{"compound": "gallium nitride (GaN)", "system": "Si_N defect, charge 0, spin 1/2, about C1 symmetry, nucleus: Ga with 3 N at 1.91 to 1.93 Å and 1 Si at 2.31 Å, 2.31 Å from the atom with the most spin", "method": "DD-PBE0 on HSE06 geometries", "C_Q(⁶⁹Ga) [MHz]": 31.0, "net spin within the atom's Voronoi cell [electrons]": 0.156}
{"compound": "β-Ga2O3", "space_group": "C2/m", "system": "vacancy of O, charge +1, spin 1/2, on the O site with 3 Ga at a mean 1.91 Å, about Cs symmetry, nucleus: Ga with 5 O at 1.90 to 2.03 Å, 3.49 Å from the atom with the most spin, mean of 2 alike", "method": "DD-PBE0 on HSE06 geometries", "remark": "this charge is never the stable one", "C_Q(⁶⁹Ga) [MHz]": 28.7, "net spin within the atom's Voronoi cell [electrons]": 0.070}